First-principles data

[PBEsol] WCrB2 (space group I41md), (110) surface, 6.4 Å film: calculated band gap Eg = 0.00 eV
[LDA] cubic Mg4Rh7As6 (space group Im-3m), neutral Rh monovacancy (4-fold site), 34-atom supercell, elemental reference states (remark: doubtful: it includes the strain energy of another functional's geometry): formation energy E_f = 1.53 eV
[r2SCAN] corundum-type V2O3, (10-11)-oriented surface, film thickness 7.9 Å (remark: doubtful): average nearest-neighbor distance ⟨dNN⟩ = 1.866 Å, vertical distance between the film's topmost and bottommost nuclei = 7.812 Å, shortest interatomic contact = 1.780 Å
[HSE06] Mg5ZnSc3As6 (space group R3) (remark: doubtful: it includes the strain energy of another functional's geometry): energy relative to the composition-weighted average of Mg2ScAs2 and Zn2ScAs2 in their P-3m1 forms = -1.262 meV/atom